Compound & Symmetry & Case & Theory & Strain energy per atom [meV/atom] & Average in-plane normal stress (+ tensile, − compressive) [GPa] \\
\hline
GaAl$_{2}$PSb$_{2}$ & P3m1, no. 156 & +3.6% biaxial strain in the (0001) plane & PET-OMAD-S (machine-learned potential) & 22.57 & 3.667 \\
HgCd4SeTe4 & R3m & +0.75% biaxial strain in the (0001) plane & PBEsol & 0.854 & 0.549 \\